Calculated properties

Calculations on VTiNbO₆ (space group Cm, monoclinic) (+3% biaxial strain in the (001) plane, other dimensions held) with MACE-MPA-0 (machine-learned potential) yield an energy relative to the unstrained structure of 21.23 meV per atom and an avg. in-plane stress (+ = tension) of 8.615 GPa.
Calculations on magnesium iodide (space group R3̄m, rhombohedral) (-0.8% biaxial strain in the (0001) plane) with PBE+D4 yield an energy relative to the unstrained structure of 0.840 meV per atom and an avg. in-plane stress (+ = tension) of -0.496 GPa.
Calculations on trigonal tellurium (+1.5% biaxial strain in the (0001) plane) with PBE+D3(BJ) yield an energy relative to the unstrained structure of 1.687 meV per atom and an avg. in-plane stress (+ = tension) of 0.566 GPa.
With PBEsol, we obtain for AgCu7O4 (space group P2/m) (+0.75% biaxial strain in the (010) plane) an energy relative to the unstrained structure of 0.305 meV per atom and an avg. in-plane stress (+ = tension) of 0.530 GPa.
Calculations on NaCrSe2 (space group R-3m) (+3% biaxial strain in the (0001) plane) with MACE-MPA-0 (machine-learned potential) yield an energy relative to the unstrained structure of 12.76 meV per atom and an avg. in-plane stress (+ = tension) of 3.076 GPa.
Calculations on cubic aluminum nitride (space group F4̄3m, cubic) (-1% biaxial strain in the (111) plane) with vdW-DF-C09 yield an energy relative to the unstrained structure of 3.218 meV per atom and an avg. in-plane stress (+ = tension) of -4.974 GPa.
Calculations on ilmenite (TiFeO₃) (+3% biaxial strain in the (0001) plane, other dimensions held) with PET-OMat-S (machine-learned potential) yield an energy relative to the unstrained structure of 24.28 meV per atom and an avg. in-plane stress (+ = tension) of 11.15 GPa.
With GFN1-xTB (tight binding), we obtain for InGaN2 (space group Pmc21) (-0.75% uniaxial strain along [010]) an energy relative to the unstrained structure of 0.276 meV per atom and a uniaxial stress σ (positive in tension) of -0.780 GPa.
With PET-OMAD-S (machine-learned potential), we obtain for TaVN2 (space group Pmm2) (-2% uniaxial strain along [100]) an energy relative to the unstrained structure of 8.649 meV per atom and a uniaxial stress σ (positive in tension) of -14.64 GPa.
Calculations on cadmium oxide (space group F4̄3m, cubic) (-2% biaxial strain in the (110) plane) with MACE-MPA-0 (machine-learned potential) yield an energy relative to the unstrained structure of 4.302 meV per atom and an avg. in-plane stress (+ = tension) of -1.937 GPa.
Calculations on ordered Ge₀.₅Si₂.₅N₄ (space group R3̄m, rhombohedral) (+1.6% biaxial strain in the (0001) plane) with GFN1-xTB (tight binding) yield an energy relative to the unstrained structure of 7.702 meV per atom and an avg. in-plane stress (+ = tension) of 8.129 GPa.
Calculations on PbGeCSi (space group P3m1, trigonal) (-2.4% biaxial strain in the (0001) plane) with r²SCAN (remark: doubtful: it includes the strain energy of another functional's geometry) yield an energy relative to the unstrained structure of 21.00 meV per atom.
Calculations on yttrium scandate (space group P6₃/mmc, hexagonal) (+3% biaxial strain in the (0001) plane) with LAK yield an energy relative to the unstrained structure of 20.54 meV per atom and an avg. in-plane stress (+ = tension) of 7.671 GPa.
With r²SCAN+rVV10, we obtain for dolomite (CaMgC₂O₆) (-3.6% biaxial strain in the (0001) plane, other dimensions held) an energy relative to the unstrained structure of 29.21 meV per atom and an avg. in-plane stress (+ = tension) of -12.89 GPa.
With PET-OMat-S (machine-learned potential), we obtain for zinc-blende CdS (space group F-43m) (-1% biaxial strain in the (001) plane) an energy relative to the unstrained structure of 0.875 meV per atom and an avg. in-plane stress (+ = tension) of -0.528 GPa.
Calculations on HfMoO₅ (space group Pmn2₁, orthorhombic) (+2.4% uniaxial strain along [010]) with SevenNet-l3i5+D3(BJ) (machine-learned potential) yield an energy relative to the unstrained structure of 5.966 meV per atom and a uniaxial stress σ (positive in tension) of 5.364 GPa.
With PBEsol, we obtain for EuBi3 (space group P4/mmm) (-0.75% biaxial strain in the (001) plane) (remark: doubtful: the k-mesh, or the interpolation on it, may be too coarse) an energy relative to the unstrained structure of 0.324 meV per atom and an avg. in-plane stress (+ = tension) of -0.315 GPa.
With PET-MAD-S 1.6 (machine-learned potential), we obtain for Ba₃ZrTi₂O₉ (space group P4/mmm, tetragonal) (+0.5% biaxial strain in the (001) plane) an energy relative to the unstrained structure of 0.698 meV per atom and an avg. in-plane stress (+ = tension) of 1.641 GPa.
With PBE+D3, we obtain for ordered Ga₀.₅Al₀.₅Sb (space group R3m, rhombohedral) (+1.5% biaxial strain in the (0001) plane, other dimensions held) an energy relative to the unstrained structure of 5.051 meV per atom and an avg. in-plane stress (+ = tension) of 1.753 GPa.
Calculations on YAlO3 (space group R32) (-1% uniaxial strain along [0001]) with PBEsol yield an energy relative to the unstrained structure of 0.651 meV per atom and a uniaxial stress σ (positive in tension) of -1.657 GPa.
With PET-MAD-S 1.6+D3(BJ) (machine-learned potential), we obtain for 1T-hafnium diselenide (-1% biaxial strain in the (0001) plane) an energy relative to the unstrained structure of 2.127 meV per atom and an avg. in-plane stress (+ = tension) of -1.403 GPa.
Calculations on ordered Ge₁.₅Si₁.₅N₄ (space group P6̄, hexagonal) (-2% biaxial strain in the (0001) plane) with PET-OMat-S (machine-learned potential) yield an energy relative to the unstrained structure of 13.18 meV per atom and an avg. in-plane stress (+ = tension) of -9.177 GPa.
Calculations on TiNbO₄ (space group Pca2₁, orthorhombic) (-3.6% biaxial strain in the (100) plane, other dimensions held) with MACE-MPA-0 (machine-learned potential) yield an energy relative to the unstrained structure of 36.95 meV per atom and an avg. in-plane stress (+ = tension) of -14.49 GPa.
With rev-vdW-DF2, we obtain for LaLuY₂O₆ (space group P3m1, trigonal) (-1.5% biaxial strain in the (0001) plane) (remark: doubtful: it includes the strain energy of another functional's geometry) an energy relative to the unstrained structure of 4.063 meV per atom.